| Crystal | Symmetry | Case | Method | Result |
|---|---|---|---|---|
| NbWCN | P3m1 | -1.2% biaxial strain in the (0001) plane | WC | density of states within about 0.4 eV of the Fermi energy 0.393 states/eV per atom |
| trigonal AlB$_2$As$_3$ | P3m1 | -0.8% biaxial strain in the (0001) plane | r²SCAN+rVV10 | density of states within about 0.4 eV of the Fermi energy 0.189 states/eV per atom; elastic strain energy 2.127 meV per atom; average in-plane stress (σ$_{xx}$ + σ$_{yy}$)/2 (tensile > 0) -2.394 GPa |
| orthorhombic tritungsten carbide | Pnma | -2.4% biaxial strain in the (010) plane, other dimensions held | r2SCAN | density of states within about 0.4 eV of the Fermi energy 0.379 states/eV per atom; elastic strain energy 41.68 meV per atom; average in-plane stress (σ$_{xx}$ + σ$_{yy}$)/2 (tensile > 0) -22.32 GPa |
| Hf3Ti2NbN6 | Amm2 | +4.5% uniaxial strain along [100] | PBEsol | density of states within about 0.4 eV of the Fermi energy 0.395 states/eV per atom; elastic strain energy 34.31 meV per atom; uniaxial stress σ (positive in tension) 21.57 GPa |